compound & case & theory & remark & onset of the O K-edge absorption (where the cross-section reaches 0.25 Mb) [eV] & centroid of the O K-edge absorption (over 528 to 548 eV) [eV] & peak energy of the O K-edge absorption (1st of 3 peaks) [eV] & peak energy of the O K-edge absorption (2nd of 3 peaks) [eV] & peak energy of the O K-edge absorption (3rd of 3 peaks) [eV] \\
\hline
amorphous InGaZnO4 (a-InGaZnO4) & O atom (neighbours Zn at 1.96 Å (which has 4 O), Ga at 2.03 Å (5 O), In at 2.13 Å (5 O), In at 2.29 Å (6 O); 2.71 Å from the defect) at an O vacancy (charge +2; the missing O was bonded to 1 In, 1 Ga and 2 Zn; nearest metals Zn at 2.2 Å, Zn at 2.4 Å, In at 2.4 Å, Ga at 3.0 Å and In at 3.6 Å), broadening = 1 eV, energy calibrated to expt. ZnO peak & r2SCAN with half a core hole & such values missed their lab check; a learned potential made the glass; includes a lasting rearrangement of the glass & 531.09 & 538.71 & 534.3 & 538.1 & 541.7 \\